Mn3Li7N6 (space group P-31m, trigonal) by DFT-r2SCAN → heat of formation -0.51 eV/atom
GdTaGe (space group P4/nmm) by DFT-r2SCAN → heat of formation -0.68 eV/atom
Cd2BaAs2 (space group I4/mmm, tetragonal), no spin by r2SCAN+rVV10 → heat of formation -0.75 eV/atom
MoLu3Sm3Te2 (space group Amm2, orthorhombic) by DFT-r2SCAN → heat of formation -0.65 eV/atom